First-principles data

Formula; Space group; Functional; ⟨ε_2^inter⟩ (800–2500 nm)
Sc6Ni5Zn; Cmmm, #65; DFT (r2SCAN); 17
Li2Sn; Cmcm; DFT (r2SCAN); 19